Relaxed structures from a DFT study of N on O's site near the interface of SiO2 on Si(001)

They can include metastable forms and reference structures, such as a clean host or a free molecule. Learned potentials proposed many of the starting structures, and made any amorphous part.

A periodic cell (H12NO171Si332, net moment 1 μB), relaxed in HSE06:
516
Lattice="12.1738 12.1738 0 -12.1738 12.1738 0 -0.3008 0.1299 29.8115" pbc="T T T"
O 0.971 8.323 0.04
O 0.968 20.508 0.037
O 5.976 6.083 0.135
Si -2.811 11.264 0.128
Si 9.37 11.267 0.132
O 5.979 18.265 0.137
O 3.823 13.547 0.255
O -8.382 13.551 0.339
Si 2.469 8.939 0.42
Si 2.461 21.131 0.422
O -1.785 10.082 0.512
O -1.73 22.309 0.527
Si 4.502 5.53 0.638
Si -9.933 13.097 0.59
Si 2.27 13.095 0.567
Si -6.862 14.106 0.647
Si 4.489 17.737 0.649
Si -4.712 6.645 0.696
Si -0.449 7.683 0.657
Si -5.066 10.615 0.656
Si 7.132 10.566 0.654
Si 5.302 14.088 0.72
Si -4.701 18.787 0.682
Si -0.447 19.864 0.661
Si -0.274 3.915 0.771
Si -0.238 16.093 0.771
Si -2.62 3.309 0.931
Si -2.576 15.457 0.867
O -2.283 12.471 1.047
O 9.852 12.523 1.01
Si -9.862 10.977 1.719
Si 2.329 10.974 1.705
Si 3.528 7.322 1.845
Si 3.519 19.52 1.84
Si 7.213 8.584 1.948
Si -1.273 9.434 1.945
Si 6.119 12.247 1.948
Si 1.094 2.437 1.99
Si -0.074 5.877 2.012
Si -4.977 8.621 1.955
Si -6.081 12.263 2.003
Si 1.126 14.606 1.98
Si -3.746 17.122 2.024
Si -0.067 18.055 2.012
Si -1.262 21.615 1.955
Si -3.763 4.993 2.067
Si -7.359 15.915 2.124
Si 4.826 15.914 2.077
Si -2.512 13.586 2.22
Si 9.647 13.583 2.24
Si 0.516 10.415 3.178
Si -8.02 11.558 3.182
Si 4.178 11.556 3.164
Si 0.515 22.586 3.201
Si 2.909 3.132 3.339
Si 1.769 6.639 3.276
Si -6.85 8.018 3.255
Si 5.333 8.005 3.251
Si 2.93 15.315 3.332
Si 1.77 18.822 3.281
Si -1.926 5.565 3.413
Si -3.138 9.101 3.354
Si 9.04 9.093 3.351
Si -5.51 16.454 3.417
Si 6.64 16.467 3.426
Si -1.931 17.728 3.394
Si -0.608 1.78 3.476
Si -4.361 12.882 3.457
Si 7.801 12.862 3.458
Si -0.595 13.959 3.462
Si 1.127 8.551 4.557
Si 4.755 9.799 4.641
Si -8.637 13.393 4.593
Si 3.551 13.395 4.575
Si 1.129 20.721 4.57
Si -1.304 3.683 4.711
Si 2.363 4.922 4.744
Si -6.185 6.185 4.656
Si 5.996 6.177 4.651
Si -7.425 9.801 4.656
Si -3.732 10.969 4.687
Si 8.441 10.96 4.687
Si -0.05 12.111 4.733
Si -1.296 15.857 4.702
Si 2.368 17.093 4.735
Si -0.055 24.283 4.747
Si -2.526 7.351 4.782
Si -4.964 14.663 4.815
Si 7.202 14.661 4.801
Si -2.521 19.514 4.771
Si 4.207 5.527 6.047
Si -0.651 7.976 6.031
Si 2.932 9.155 5.982
Si -5.581 10.375 6.024
Si 6.593 10.367 6.024
Si -10.403 12.785 6.04
Si 1.78 12.784 6.023
Si -6.843 14.012 6.034
Si 5.332 14.01 6.032
Si -0.653 20.142 6.033
Si 2.927 21.331 5.997
Si 0.516 4.304 6.06
Si -4.378 6.74 6.072
Si -1.911 11.561 6.059
Si 10.256 11.555 6.065
Si -3.101 15.253 6.094
Si 9.059 15.25 6.092
Si 0.521 16.482 6.054
Si 4.201 17.707 6.051
Si -4.371 18.908 6.069
Si 1.137 2.457 7.383
Si -3.749 4.906 7.422
Si -0.075 6.139 7.398
Si 3.567 7.353 7.384
Si -4.972 8.563 7.419
Si 7.202 8.558 7.417
Si -1.296 9.759 7.427
Si -9.821 10.968 7.396
Si 2.357 10.968 7.384
Si -6.191 12.199 7.39
Si 5.984 12.196 7.385
Si -2.504 13.406 7.407
Si 9.664 13.405 7.407
Si 1.142 14.63 7.371
Si -7.399 15.851 7.393
Si 4.775 15.852 7.388
Si -3.744 17.08 7.423
Si -0.074 18.308 7.399
Si 3.566 19.527 7.392
Si -1.298 21.927 7.428
Si 2.953 3.08 8.746
Si 4.17 11.575 8.75
Si -4.352 12.815 8.738
Si 7.819 12.813 8.739
Si -0.679 14.033 8.747
Si 2.954 15.253 8.742
Si -0.686 1.86 8.751
Si -1.906 5.523 8.752
Si 1.752 6.726 8.75
Si -6.787 7.941 8.775
Si 5.387 7.937 8.772
Si -3.133 9.146 8.776
Si 0.531 10.397 8.76
Si -8.005 11.577 8.755
Si -5.574 16.447 8.762
Si 6.596 16.447 8.763
Si -1.903 17.697 8.755
Si 1.749 18.9 8.755
Si -3.134 21.316 8.778
Si 0.525 22.569 8.766
Si -1.281 3.695 10.108
Si 2.369 4.9 10.113
Si -2.54 7.305 10.136
Si 1.121 8.55 10.09
Si -7.392 9.769 10.119
Si 4.782 9.767 10.115
Si -3.741 10.999 10.101
Si 8.432 10.997 10.1
Si -12.254 12.229 10.12
Si -0.076 12.23 10.116
Si -8.616 13.423 10.096
Si 3.559 13.421 10.091
Si -4.943 14.634 10.115
Si 7.229 14.634 10.114
Si -1.278 15.867 10.107
Si 2.369 17.072 10.112
Si -6.19 18.266 10.134
Si 5.984 18.267 10.134
Si -2.54 19.478 10.138
Si 1.119 20.723 10.094
Si 2.945 9.138 11.438
Si -6.785 14.022 11.445
Si 5.388 14.021 11.443
Si 2.944 21.314 11.44
Si -3.116 3.104 11.464
Si 0.564 4.276 11.47
Si 4.166 5.495 11.517
Si -4.361 6.676 11.507
Si -0.698 7.927 11.453
Si -5.566 10.399 11.459
Si 6.606 10.397 11.457
Si -1.917 11.628 11.452
Si 10.254 11.628 11.454
Si -10.433 12.838 11.481
Si 1.744 12.836 11.479
Si -3.114 15.277 11.463
Si 0.565 16.449 11.471
Si 4.166 17.669 11.517
Si -4.362 18.849 11.507
Si -0.699 20.102 11.456
Si -0.038 6.102 12.802
Si 3.528 7.347 12.846
Si -4.989 8.549 12.778
Si 7.184 8.548 12.778
Si -1.344 9.768 12.759
Si -9.846 10.963 12.762
Si 2.329 10.961 12.76
Si -6.179 12.226 12.822
Si 5.994 12.225 12.821
Si -2.496 13.472 12.816
Si 9.675 13.473 12.817
Si -7.372 15.813 12.846
Si 4.802 15.812 12.844
Si -0.037 18.276 12.801
Si 3.527 19.522 12.845
Si -1.345 21.943 12.762
Si 1.182 2.485 12.89
Si -3.732 4.862 12.916
Si 1.184 14.657 12.887
Si -3.732 17.035 12.915
Si -3.187 9.201 14.105
Si 8.985 9.2 14.106
Si 0.498 10.322 14.08
Si -8.036 11.556 14.119
Si 4.138 11.554 14.117
Si 0.497 22.498 14.082
Si -0.683 1.902 14.206
Si -1.821 5.509 14.177
Si 1.733 6.695 14.239
Si -6.804 7.98 14.152
Si 5.371 7.978 14.153
Si -4.348 12.924 14.153
Si 7.824 12.925 14.154
Si -0.68 14.075 14.203
Si -1.821 17.684 14.175
Si 1.733 18.87 14.238
Si -9.127 15.187 14.283
Si 3.048 15.186 14.281
Si -5.601 16.397 14.275
Si 6.572 16.396 14.274
Si -2.457 7.404 15.415
Si -3.804 11.068 15.423
Si 8.369 11.068 15.423
Si -0.102 12.15 15.407
Si -2.459 19.578 15.417
Si -0.102 24.326 15.411
Si -6.201 6.166 15.476
Si 1.052 8.543 15.546
Si -7.402 9.786 15.529
Si 4.771 9.785 15.528
Si -6.201 18.339 15.479
Si 1.051 20.717 15.546
Si -1.254 3.712 15.629
Si 2.5 4.895 15.594
Si -8.584 13.272 15.618
Si 3.59 13.271 15.616
Si -1.251 15.887 15.623
Si 2.501 17.069 15.59
Si -5.031 14.564 15.741
Si 7.141 14.564 15.744
Si -4.233 6.597 16.632
Si -4.233 18.769 16.637
Si -1.893 11.431 16.709
Si 10.28 11.431 16.71
Si -9.34 9.351 16.802
Si 2.835 9.35 16.803
Si -5.736 10.929 16.756
Si 6.437 10.926 16.755
Si -10.397 12.272 16.796
Si 1.776 12.27 16.791
Si -3.292 3.559 16.877
Si 0.682 4.317 16.921
Si -0.924 8.455 16.867
Si -3.288 15.731 16.868
Si 0.684 16.492 16.917
Si -0.925 20.63 16.866
Si 4.304 5.573 17.004
Si -6.642 13.215 16.993
Si 5.53 13.211 16.992
Si 4.306 17.746 17
O -3.886 5.07 17.103
O -3.882 17.241 17.103
O -1.437 9.95 17.232
O -1.438 22.124 17.232
O -9.85 10.816 17.303
O 2.325 10.817 17.301
O 0.397 5.765 17.604
O 0.402 17.94 17.6
H -7.383 16.518 17.698
H 4.793 16.518 17.695
O -4.324 7.634 17.886
H -2.136 12.31 17.882
H 10.034 12.31 17.884
O -4.326 19.803 17.894
O 3.083 8.418 18.14
O -5.293 10.159 18.148
O 6.878 10.156 18.146
O 3.083 20.591 18.137
O 1.057 3.334 18.169
O -10.902 12.931 18.194
O 1.269 12.93 18.188
O 1.059 15.508 18.163
O -2.963 3.113 18.418
O -0.834 7.833 18.372
O -2.949 15.28 18.404
O -0.833 20.007 18.371
Si 4.152 7.299 18.644
Si 4.155 19.472 18.638
Si -0.474 6.34 18.833
Si -5.141 8.682 18.794
Si 7.031 8.681 18.798
Si -0.469 18.514 18.83
O -6.627 8.071 18.941
O 5.545 8.071 18.949
Si 1.591 2.085 19.037
O -1.812 5.465 18.977
Si 1.59 14.258 19.031
O -1.805 17.636 18.973
Si -7.567 13.503 19.209
Si 4.604 13.497 19.208
O 3.2 14.35 19.23
O -8.973 14.354 19.234
Si -2.511 4.148 19.589
Si -2.507 16.318 19.576
O -7.859 12.014 19.816
O 4.313 12.011 19.824
O 3.725 6.721 20.124
O 3.733 18.893 20.119
O 0.396 6.329 20.171
O -4.337 8.829 20.182
O 7.836 8.839 20.184
O -6.54 14.281 20.191
O 5.631 14.279 20.187
O 0.403 18.508 20.166
O 0.784 1.976 20.436
O -3.765 4.64 20.448
O 0.785 14.15 20.429
O -3.776 16.806 20.417
O -1.413 3.404 20.469
O -1.416 15.576 20.466
H -10.044 11.005 20.622
H 2.131 10.999 20.635
O -6.097 17.904 20.788
O 6.088 17.918 20.797
H 2.439 20.102 21.046
H 2.409 7.946 21.064
O -3.455 11.145 21.121
O 8.7 11.164 21.125
Si -8.711 11.391 21.075
Si 3.464 11.389 21.085
O -1.581 13.044 21.127
O 10.59 13.047 21.139
O -4.17 13.637 21.103
O 8.007 13.657 21.103
Si -0.638 2.196 21.172
Si -0.637 14.368 21.165
Si 4.71 6.356 21.382
Si 4.713 18.535 21.382
Si -4.904 4.927 21.53
Si -4.05 9.697 21.516
Si 8.123 9.708 21.518
Si -5.621 14.199 21.518
Si 6.549 14.202 21.515
Si -4.901 17.099 21.511
Si 0.537 6.955 21.648
Si 0.551 19.148 21.637
O 1.706 8.062 21.708
O -7.957 10.108 21.703
O 4.219 10.107 21.715
Si -3.054 12.607 21.655
Si 9.113 12.62 21.661
O 1.742 20.229 21.694
O -0.818 19.891 22.029
O -0.849 7.656 22.058
O -5.449 15.695 22.101
O 6.707 15.698 22.103
O -7.127 7.701 22.204
O 5.053 7.696 22.201
O -8.818 12.53 22.222
O 3.357 12.529 22.232
O 4.013 5.235 22.306
O -5.446 9.804 22.306
O 6.73 9.799 22.317
O 4.015 17.406 22.295
O -2.976 9.026 22.493
O -2.961 21.228 22.488
O 0.805 5.699 22.627
Si 5.245 9.248 22.605
Si -6.932 9.256 22.598
O 5.864 13.26 22.649
O 0.786 17.896 22.63
O -0.4 2.661 22.7
O -6.312 13.262 22.652
O -0.393 14.835 22.691
O -4.383 18.012 22.741
O -4.403 5.82 22.782
O -2.204 4.577 23.207
Si -1.788 8.238 23.218
Si -7.836 13.319 23.226
Si 4.344 13.317 23.23
O -8.278 14.864 23.175
O 3.902 14.863 23.186
O -2.2 16.746 23.183
Si -1.765 20.439 23.198
O -3.11 12.682 23.27
O 9.048 12.702 23.277
Si 3.886 4.239 23.575
Si 3.88 16.416 23.568
Si -1.164 3.518 23.84
Si -1.167 15.688 23.828
Si -3.202 17.838 23.832
Si -3.219 5.647 23.87
O -2.409 19.221 24.048
O -2.446 7.041 24.093
Si 1.091 5.32 24.16
O -0.903 9.15 24.224
O -7.169 9.425 24.198
O 5.008 9.405 24.206
Si 1.079 17.5 24.157
O -0.894 21.343 24.226
O 2.468 4.518 24.278
O 2.459 16.697 24.261
O -0.821 12.434 24.447
O 11.311 12.423 24.485
Si -2.284 13.1 24.585
Si 9.862 13.116 24.601
O -2.061 2.529 24.742
O -0.075 4.333 24.709
O -7.932 12.643 24.7
O 4.261 12.64 24.706
O -2.061 14.692 24.725
O -0.083 16.507 24.702
O -7.12 16.691 24.663
O 5.043 16.71 24.66
O 1.155 6.675 25.019
O -10.473 12.005 24.985
O 1.727 11.987 24.988
O 1.152 18.845 25.028
O 4.823 7.041 25.17
O -3.758 17.34 25.247
O 4.807 19.24 25.161
O -3.768 5.116 25.284
Si -6.733 8.518 25.472
Si 5.447 8.495 25.476
O -5.112 8.511 25.639
O 7.07 8.497 25.642
Si -11.946 12.159 25.631
Si 0.245 12.155 25.612
Si -0.989 9.373 25.834
Si -9.084 12.286 25.781
Si 3.109 12.278 25.786
Si -0.992 21.551 25.837
Si 4.969 5.594 25.869
O -3.026 12.578 25.894
O 9.078 12.641 25.908
Si 4.946 17.794 25.857
O -2.574 9.401 26.119
O -2.579 21.59 26.114
O -0.241 10.749 26.287
O -0.243 22.921 26.307
Si 1.139 7.375 26.47
O 2.274 8.525 26.509
Si 1.127 19.547 26.477
O 2.265 20.695 26.522
O 0.321 1.304 26.606
O -0.287 8.135 26.627
Si -4.09 9.28 26.643
Si 8.082 9.278 26.643
O 0.339 13.476 26.587
O -0.299 20.307 26.627
O -8.87 11.009 26.741
Si -4.378 17.257 26.729
O -5.869 17.88 26.749
O 6.281 17.906 26.743
Si -4.42 5.078 26.754
O 3.7 5.212 26.772
O -4.681 10.773 26.828
O 7.475 10.77 26.817
O 3.332 11.006 26.753
O -9.263 13.566 26.762
O 2.928 13.564 26.761
O 3.683 17.403 26.763
O -7.36 8.992 26.892
O 4.824 8.974 26.896
Si -3.846 12.116 27.187
Si 8.297 12.108 27.195
O -4.58 15.735 27.152
O 7.465 15.734 27.207
Si -8.855 9.487 27.27
Si 3.331 9.479 27.269
Si -10.611 14.098 27.489
Si 1.572 14.096 27.478
O 1.751 3.546 27.639
O 1.412 6.201 27.571
O 1.763 15.717 27.633
O 1.396 18.374 27.581
O -4.819 13.253 27.726
O -3.423 18.107 27.734
Si 2.496 4.995 27.811
O -3.457 5.89 27.776
O 7.299 13.222 27.78
Si 2.487 17.177 27.813
O -4.003 8.486 28.047
O -3.998 20.686 28.061
O -2.826 11.721 28.382
O 9.332 11.726 28.377
Si -4.831 14.735 28.41
Si 7.293 14.7 28.426
Si -3.438 7.165 28.807
Si -3.432 19.347 28.796
O -9.165 9.396 28.86
O 3.014 9.377 28.857
O -10.895 13.396 28.922
O 1.286 13.391 28.91
H -0.169 4.271 29.174
H -6.17 10.52 29.238
H 6.042 10.487 29.224
H -0.121 16.462 29.18
O 3.163 5.169 29.28
O -1.91 7.42 29.349
O 5.899 14.769 29.262
N -6.219 14.851 29.3
O -3.459 14.994 29.275
O 3.175 17.349 29.272
O 8.553 15.01 29.38
O -1.912 19.615 29.356
